Simulation summary

According to r2SCAN+SOC, MnGeSe3 (R-3) has a magnetocrystalline anisotropy constant of -1.75 MJ/m³, a magnetocrystalline anisotropy (MCA) of -1.2 meV per magnetic atom and a spin magnetisation of 0.41 T.